Calculated properties

1. V_O–F complex near the a-Al2O3/a-InGaZn4O7 interface, z = 6.4 Å into amorphous InGaZn4O7, with z = 0 at interface 1: r2SCAN (remark: one site in one model; a lower structure may be missing; not checked against measurements) DFT reaction energy of passivation against F2 molecules, EF at mid-gap in amorphous InGaZn4O7 (negative values exothermic) -4.06 eV, ΔE of the reaction defect + HF → passivated defect + 1/2 H2 at EF = midgap of amorphous InGaZn4O7 (ΔE < 0 exothermic) -1.24 eV
2. amorphous In-Ga-Zn oxide (In:Ga:Zn = 10:1:1), O atom (neighbours In at 2.08 Å (which has 5 O), In at 2.20 Å (5 O), In at 2.27 Å (6 O)), defect-free, quenched sample 1, 1 eV broadening, energy scale calibrated to ZnO's measured peak: LAK with a full core hole on r2SCAN geometries (remark: not checked against measurements; a learned potential made the glass) maximum cross-section σ_max of the 1st of 4 O K-edge absorption peaks 1.05 Mb, oxygen K-edge photoabsorption cross section at peak 2 of 4 0.62 Mb, σ_peak (O K-edge XAS, peak 3 of 4) 0.44 Mb, O K-edge XAS peak cross-section (peak 4 of 4) 0.37 Mb